Calculated properties

Calculations on Al(CH3)2Cl + SiH2 → Al(SiH2Cl)(CH3)2 (insertion, gas phase) with transition-state theory with Eckart tunneling on r2SCAN-D4//ωB97X-D3(BJ) (remark: the same calculation in ωB97M-V missed its lab check on rates; in ωB97M-V at 300 °C it's limited by collisions, so only an upper bound; overstated, as the saddle lies below the reactants; may be far slower at low pressure) yield a log₁₀ of the rate coefficient in cm³ molecule⁻¹ s⁻¹ at 100 °C in the high-pressure limit of -9.3, a log₁₀ of the rate coefficient in cm³ molecule⁻¹ s⁻¹ at 200 °C in the high-pressure limit of -9.3, a log₁₀ of the rate coefficient in cm³ molecule⁻¹ s⁻¹ at 300 °C in the high-pressure limit of -9.2 and a log₁₀ of the rate coefficient in cm³ molecule⁻¹ s⁻¹ at 400 °C in the high-pressure limit of -9.2. Calculations on an In atom (bonded to 5 O; 3.61 Å from the defect) at an O vacancy holding one H (charge -1; as H on metal; the missing O was bonded to 2 Ga and 2 Zn; nearest metals Zn at 1.3 Å, Zn at 1.6 Å, Ga at 2.3 Å, In at 2.8 Å and Ga at 3.2 Å) in amorphous InGaZnO4 (cooled at 3 K/ps) with r²SCAN (remark: such values missed their lab check, which had only other elements; a learned potential made the glass; it may ionize in a larger cell; metals trap two of the electrons, and in HSE06 such forms are almost never as stable as charge +1) yield a C_Q (e²qQ/h) of ¹¹⁵In of 217 MHz and a ηQ of 0.54. Calculations on the gas-phase reaction MoH4 → MoH3 + H with a collision-limit estimate on r2SCAN-D4//PBE0-D3(BJ) (remark: not checked against measurements) yield an upper-limit estimate of log10(k∞ / s⁻¹) at T = 200 °C of -10.2, an upper-limit estimate of log10(k∞ / s⁻¹) at T = 300 °C of -5.5 and an upper-limit estimate of log10(k∞ / s⁻¹) at T = 400 °C of -2.1. Calculations on the reaction Si2H6* → 2 SiH3* on Mo(110) precovered with 10.7 F per nm² (1.12 nm² cell) with optB88-vdW//rev-vdW-DF2 (remark: the same calculation in rev-vdW-DF2 missed its lab check on clean surfaces' barriers; the layer has a lower arrangement that the search missed; any barrier to entering the layer is left out; only an estimate, as no saddle converged; further bonds break past the saddle) yield an apparent activation barrier, referenced to the gas-phase reactant of -0.12 eV.